Simulation summary

formula; space group; case; method; remark; result; measured
reaction PtCl2(CO)2(g) + 4 SiH3Cl(g) → PtSi(s) + 3 SiCl2(g) + 2 CO(g) + 6 H2(g); -; -; ωB97M-V with measured sublimation enthalpies and rev-vdW-DF2's formation energy of the solid; this method missed its lab check; reaction enthalpy at 298 K 1.05 eV; -
hexagonal Ta5N6; P6_3/mcm; -; DFT (r2SCAN); -; "lattice parameter a 5.186 Å; unit-cell edge length c 10.420 Å"; a = 5.213, c = 10.426 Å (hexagonal)
wurtzite beryllium oxide; -; interstitial H (H_i), defects of charge -1, no scattering by free electrons or holes, mean over crystal directions; r2SCAN + T-matrix and Boltzmann transport; "this method missed its lab check on dopants that give free carriers; the defect's scattering is probably a little low"; "lattice thermal conductivity at room temperature for a defect concentration of 1 × 10¹⁷ cm⁻³ 353 W m-1 K-1; κ_ph (T = 300 K, n_def = 1 × 10¹⁸ cm⁻³) 349 W m-1 K-1; κ_ph (T = 300 K, n_def = 1 × 10¹⁹ cm⁻³) 316 W m-1 K-1; lattice heat conductivity for 1 × 10²⁰ defects per cubic centimetre at room temperature 191 W m-1 K-1; lattice thermal conductivity (LTC) with 1 × 10^21 defects/cm^3 at room temperature 76.2 W m-1 K-1"; -
reaction SiCl* → Cl* + Si* on Si-terminated hexagonal MoSi2(10-11); -; -; rev-vdW-DF2; this method missed its lab check; activation energy from the adsorbed reactant 0.68 eV; -
α-cristobalite SiO2(101) (4.9 single silanols per nm²) with adsorbed B2H6; -; molecular adsorption, coverage 0.61 nm⁻²; rev-vdW-DF2//r2SCAN+rVV10; the same calculation in r2SCAN+rVV10 missed its lab check; adsorption energy (negative if bound) -0.26 eV; -
Zn and Nb co-doped wurtzite GaN (4.17% and 2.08% of cation sites, respectively); -; zero pressure, one Ga45Zn2NbN48 SQS; r2SCAN+rVV10; not checked against measurements; longitudinal sound velocity v_33^D 7.99 km/s; -
wurtzite aluminum nitride; P6_3mc; Al-site Hf (HfAl), most stable configuration of each charge state; hybrid DFT (HSE06); not checked against measurements; "lowest diagonal component of the elastic dipole tensor in its principal axes, for charge state +1 and a Fermi level at the valence band edge (positive if it swells the crystal) 9.1 eV; middle of the three eigenvalues of the elastic dipole P, charge state q = +1, Fermi level pinned at the VBM, P > 0 for expansion 9.1 eV; elastic dipole tensor, max. principal value (q = +1, E_F at VBM, > 0 for expansion) 12.8 eV"; -
gas-phase reaction FeCpH(CO)2 → FeCpH(CO) + CO; -; -; PBE0-D3(BJ); this method missed its lab check; "ΔH_diss(298 K) of the bond 170.9 kJ/mol; ΔS_rxn at 298 K and 1 bar 183 J/(mol K)"; -